At the TASK level, a (001) slab of ullmannite-type IrSbSe in P2$_{1}$3, #198 (12.4 Å thick) shows an electron affinity of 4.2 eV.
At the DFT (r2SCAN) level, a Si substitutional on Ga (Si$_\text{Ga}$) in Sc$_{3}$Ga in Pm$\bar{3}$m, #221 (12.5% Si-doped) shows a lattice parameter a of 4.366 Å, an average distance from the dopant site to its 12 nearest neighbors of 3.038 Å and a relative change in volume per atom of -0.659 %.
According to vdW-DF-C09, TiSi$_{3}$O$_{8}$ in P3m1, #156 (remark: doubtful: it includes the strain energy of another functional's geometry) has a heat of formation of -2.7 eV per atom.
At the MVS level, Ti$_{4}$VCrN$_{6}$ in C2/m, #12 shows an electronic DOS in a window of about ±0.4 eV centered on the Fermi energy of 0.481 states/eV per atom, a spin polarisation near the Fermi level of 20.11 % and a largest local magnetic moment (spin contribution) of 2.657 Bohr magnetons.